DFT results

Compound & Symmetry & Case & Functional & PBEsol energy relative to the mixture of competing phases [meV atom⁻¹] \\
\hline
Fe2B3 & P63/mmc & compare: mixture & PBEsol against the same mixture & 41 \\
RuCu4Al7 & R-3m & compare: mixture & PBEsol against the same mixture & 42 \\
ZnAl2 & Pnma & compare: mixture & PBEsol against the same mixture & 30 \\
Li6PbSi & P4/mmm & compare: mixture & PBEsol against the same mixture & 34 \\